The added Ir atom (originally bonded to 3 Ir) carrying 2 acac on Ir(111) carrying one adatom (1.59 nm² slab cell) was studied in r2SCAN+rVV10, where its Ir Bader charge equals 0.57 e, its summed ligand Bader charge equals -1.05 e, its Ir atom outward displacement equals 0.00 angstrom, its shortest bond distance from the Ir atom to the surface equals 2.45 angstrom and its number of bonds anchoring the iridium atom to the surface that remain equals 3.